First-principles data

| Compound | Symmetry | Case | Functional | Remark | Result |
|---|---|---|---|---|---|
| CuCdY | I4mm, #107 | on the lattice of YAgCu | optB88-vdW | - | density of states within about 0.2 eV of the Fermi level 0.565 states/eV per atom; mean Fermi velocity 4.223 10⁵ m/s |
| Z phase (CrTaN) | - | +1% biaxial strain in the (100) plane, other dimensions held | rev-vdW-DF2 | - | density of states within about 0.2 eV of the Fermi level 0.362 states/eV per atom; energy relative to the unstrained cell 4.404 meV/atom; mean in-plane stress, positive in tension 6.638 GPa |
| Sc2N | I4_1/amd, #141 | - | BEEF-vdW | - | density of states within about 0.2 eV of the Fermi level 1.004 states/eV per atom |
| Ru3Mo | P6_3/mmc, #194 | - | r²SCAN+SOC | - | density of states within about 0.2 eV of the Fermi level 0.985 states/eV per atom |
| GaCuBa | P-6m2, #187 | on the lattice of BaPdGa | hybrid DFT (HSE06) | - | density of states within about 0.2 eV of the Fermi level 0.787 states/eV per atom; mean Fermi velocity 4.388 10⁵ m/s |
| GaNiFeMn | F-43m, #216 | at 10 GPa | WC | - | density of states within about 0.2 eV of the Fermi level 0.606 states/eV per atom; mean Fermi velocity 1.637 10⁵ m/s; spin polarisation near the Fermi level 82.49 %; largest spin moment on one atom 2.620 μB |
| Cu2BaAs2 | P4/nmm, #129 | +1.2% shear strain between [001] and [100] | DFT-LDA | - | density of states within about 0.2 eV of the Fermi level 0.368 states/eV per atom; energy relative to the unstrained cell 0.585 meV/atom; shear stress 0.812 GPa |
| Mo2Co3Ag | P-6m2 | - | r²SCAN-L | - | density of states within about 0.2 eV of the Fermi level 0.963 states/eV per atom; spin polarisation near the Fermi level -22.47 %; largest spin moment on one atom 1.345 μB |
| ZnAgCa2 | P4/mmm, #123 | - | optB88-vdW | - | density of states within about 0.2 eV of the Fermi level 0.809 states/eV per atom |
| HfZrCSe | R3m | - | vdW-DF-cx | - | density of states within about 0.2 eV of the Fermi level 0.113 states/eV per atom |
| Al2Ge | P-3m1 | - | rVV10 | - | density of states within about 0.2 eV of the Fermi level 0.385 states/eV per atom; mean Fermi velocity 10.50 10⁵ m/s |
| Al3PdSr3Ge2 | P-62m, #189 | - | HLE17 | doubtful | density of states within about 0.2 eV of the Fermi level 0.445 states/eV per atom |
| TiHf2Se4Te2 | P3m1, #156 | +6.75% shear strain between [11-20] and [0001] | r²SCAN+D3(BJ) | - | density of states within about 0.2 eV of the Fermi level 0.213 states/eV per atom; energy relative to the unstrained cell 4.103 meV/atom; shear stress 0.726 GPa |
| NiSc2As | Amm2, #38 | -3% biaxial strain in the (001) plane, other dimensions held | DFT-LDA | - | density of states within about 0.2 eV of the Fermi level 0.672 states/eV per atom; mean Fermi velocity 2.617 10⁵ m/s |
| AgGaSn | Fmmm | on the lattice of CuGaSn | DFT (PBEsol) | - | density of states within about 0.2 eV of the Fermi level 0.367 states/eV per atom; Drude plasma energy (mean over directions) 8.070 eV; resistivity times mean free path, ρλ (mean over directions) 8.712 10⁻¹⁶ Ω m² |
| SnTi3 | Pmmn, #59 | on the lattice of Ti3Al | hybrid DFT (HSE06) | - | density of states within about 0.2 eV of the Fermi level 0.728 states/eV per atom |